Simulation summary

Task: estimate the r²SCAN result for CoNiSi4 (R-3m).
Answer: density of states within about 0.4 eV of the Fermi level 0.168 states/eV per atom

Task: estimate the WC result for the (110) surface of rock-salt TiN (Fm-3m) (10.3 Å film).
Answer: work function 2.90 eV
In experiments on TiN (Fm-3m), the work function is 3.75 eV.

Task: estimate the LDA result for a sheet of GaSe.
Answer: electron affinity 3.77 eV

Q: What does GGA-PBE give for the (001) surface of rock-salt InAs (Fm-3m) (11.5 Å film)?
A: The mean distance to the nearest neighbour is 2.806 Å, the distance between the film's outermost nuclei is 8.742 Å and the shortest distance between two atoms is 2.798 Å.